Computed values

Formula	Space group	System	Theory	Remark	Isotropic hyperfine parameter a for ¹⁷O [MHz]	Anisotropic part b of the ¹⁷O hyperfine interaction (A∥ = a_iso + 2b) [MHz]
alpha-quartz SiO2	P3_221, no. 154	V_O, charge -1, spin 1/2, about C1 symmetry, nucleus: O with 2 Si at 1.61 to 1.63 Å, 4.23 Å from the atom with the most spin	r2SCAN on HSE06 geometries	a lower, rearranged state exists; in a test radical the isotropic part was over 25% off the all-electron value	-6.34	-0.90